Simulation summary

At the transition-state theory on RPBE//r2SCAN+rVV10 level, the etch step CH2F2(g) → CH2F (on 1 O and 1 Zn) + F (on 1 Zn), with the surface's Zn-O formed, and Zn-O parted (CH2F2 breaking its C-F bond) on bare wurtzite ZnO(10-10) (1.34 nm² cell) (remark: not checked against measurements) shows a log10 of the rate of passage through the TS in s⁻¹ per free site from the gas-phase reactant at 1 Torr and 25 °C of -22.1, a log10 of the rate of passage through the TS in s⁻¹ per free site from the gas-phase reactant at 1 Torr and 250 °C of -11.8 and a log10 of the rate of passage through the TS in s⁻¹ per free site from the gas-phase reactant at 1 Torr and 600 °C of -6.1.